When CuCrSe2 [R3m] is calculated with Boltzmann equation in the hybrid HSE06 (remark: without scattering by spins), the highest-to-lowest directional ratio of lattice thermal conductivity κl at room temperature obtained by solving the BTE with HSE06 is 1.47, the lattice thermal conductivity along the least conductive direction at room temperature (BTE, HSE06) is 1.64 W/m·K and the HSE06 lattice thermal conductivity κ_lat at room temperature, averaged over x, y and z is 2.16 W/m·K.
We ran r2SCAN with independent particles and HSE06's gap, at long wavelengths on tetragonal Cu1 Ga1 Ge1 Te4 [I-4] and found that its independent-particle birefringence Δn in the long-wavelength limit is 0.047 and its static refractive index in the independent-particle approximation is 3.43.
We ran r2SCAN on orthorhombic Ba1 Mg2 O3 [Cmc2₁] and found that its rigidity modulus is 37 GPa and its elastic modulus is 98 GPa.
When orthorhombic Cd1 Tl1 Zr2 [Cmmm] is calculated with r2SCAN, the ρ is 9.47 g cm⁻³, the signed distance to the hull of all other phases (positive above) is 6 meV/atom, the cohesive energy is 3.81 eV atom⁻¹ and the D(EF) is 0.68 per eV per atom.
We ran r2SCAN on hexagonal Ho1 In1 Mg1 [P-62m] and found that its unscreened plasma frequency ωp from the r²SCAN functional is 1.88 eV, its electrical resistivity of a square nanowire 8 nm wide at room temperature (r2SCAN) is 44.8 μΩ-cm, its Ziman resistivity ρe-ph at T = 77 K (r²SCAN) is 6.40 μΩ-cm, its τ_Drude (300 K, r2SCAN) is 42.4 fs, its r2SCAN relative temperature coefficient of the electron-phonon resistivity, d(ln ρ)/dT, at room temperature is 0.349 % per K and its electrical resistivity anisotropy ratio (max/min) is 2.58.
We ran r2SCAN+rVV10 on Cs2NaVO4 [P21/m] and found that its formation energy per atom is -2.4 eV atom⁻¹.
When VW2Mo2 [C2/m] is calculated with Meep, on r2SCAN, the dense-line contrast of the mask is 90.5 % and the mask-induced best-focus difference between two pitches is 12.8 nm.
As measured, Cu4 O3 (I41/amd) has a density of 6.04 g/cm³ (paramelaconite, tetragonal). When tetragonal Cu4 O3 [I4₁/amd] is calculated with r2SCAN, the ρ is 6.06 g cm⁻³, the signed distance to the hull of all other phases (positive above) is 13 meV/atom and the cohesive energy is 4.09 eV atom⁻¹.
Experimentally, MgIn2S4 (Fd-3m) has a density of 4.132 g/cm³ (spinel, X-ray density). We ran r2SCAN+rVV10 on MgIn2S4 [Fd-3m] and found that its ρ is 4.07 g cm⁻³, its signed distance to the hull of all other phases (positive above) is -10 meV/atom and its cohesive energy is 3.83 eV atom⁻¹.
When monoclinic O6 Pd1 V2 [C2/c] is calculated with HSE06, the lattice thermal conductivity along the a axis at room temperature from the Boltzmann transport equation with HSE06 is 5.47 W/m·K, the lattice thermal conductivity κb at room temperature from HSE06 BTE calculations is 3.94 W/m·K, the κL along c at room temperature (HSE06, phonon BTE) is 5.41 W/m·K, the phonon MFP at 50% of cumulative κL at room temperature from the HSE06 Boltzmann transport equation is 11.5 nm, the Tr(κL)/3 of the isotope-pure crystal at room temperature from the phonon Boltzmann equation with HSE06 is 4.91 W/m·K and the four-phonon scattering fraction for heat-carrying phonons at room temperature (BTE, HSE06) is 21.3 %.
Measurements on CdSe (hexagonal, P63mc) find a thermal conductivity of 0.09 W/(cm K). When zinc-blende CdSe (temperature: 300) is calculated with Boltzmann equation in PBEsol, the mean κL at room temperature (BTE, PBEsol) is 8.49 W/m·K, the phonon thermal conductivity κph in the direction where it is lowest, from the Boltzmann equation with the PBEsol functional at room temperature is 8.49 W/m·K, the PBEsol-BTE phonon thermal conductivity anisotropy factor (maximum/minimum) at room temperature is 1.00, the phonon ⟨Γ/ω⟩ at room temperature (PBEsol, BTE) is 2.60 % and the interband tunnelling share of κ_lat at room temperature (Boltzmann equation, PBEsol functional) is 2.00 %.
We ran HSE06 on orthorhombic Cs2 Pd3 S4 [Fmmm] (temperature: 300) and found that its κL along c at room temperature (HSE06, phonon BTE) is 0.22 W/m·K.